When NbZrC2 [R-3m] is calculated with PBE, the mean density of states in a window of roughly ±0.2 eV centred on E_F is 0.322 states/eV per atom, the average v_F is 6.244 10⁵ m/s, the direction-averaged ω_p is 5.482 eV, the in-plane Drude plasma frequency is 5.333 eV, the ω_p ∥ c is 5.768 eV and the orientation-averaged ρλ product is 11.01 10⁻¹⁶ Ω m².
We ran r2SCAN+SOC on Au3Cu3Sn2 [P-6m2] and found that its mean density of states in a window of roughly ±0.2 eV centred on E_F is 0.255 states/eV per atom.
When Pt is calculated with LDA, the mean density of states in a window of roughly ±0.2 eV centred on E_F is 1.786 states/eV per atom and the average v_F is 4.392 10⁵ m/s.
We ran PBE on cubic SrVO3 [Pm-3m] and found that its mean density of states in a window of roughly ±0.2 eV centred on E_F is 0.338 states/eV per atom and its spin polarisation near the Fermi level is 15.99 %.
We ran PBEsol on ordered W0.5Mo0.5Si2 [Cmmm] and found that its mean density of states in a window of roughly ±0.2 eV centred on E_F is 0.083 states/eV per atom.
We ran WC on a two-dimensional crystal of CoBr2 and found that its mean density of states in a window of roughly ±0.2 eV centred on E_F is 1.669 states/eV per atom, its spin polarisation near the Fermi level is -83.96 % and its highest spin moment of any atom is 2.385 μ_B.
We ran GFN1-xTB (tight binding) on fully lithiated graphite (LiC6) (biaxially strained by -1.5% in the (0001) plane) and found that its mean density of states in a window of roughly ±0.2 eV centred on E_F is 0.182 states/eV per atom, its strain energy is 14.42 meV per atom and its average of the two in-plane principal stresses (tension taken as positive) is -18.72 GPa.
We ran PBEsol on PtCu2Al [R-3m] and found that its mean density of states in a window of roughly ±0.2 eV centred on E_F is 0.389 states/eV per atom, its average v_F is 6.347 10⁵ m/s, its direction-averaged ω_p is 6.572 eV, its in-plane Drude plasma frequency is 7.433 eV, its ω_p ∥ c is 4.366 eV and its orientation-averaged ρλ product is 8.821 10⁻¹⁶ Ω m².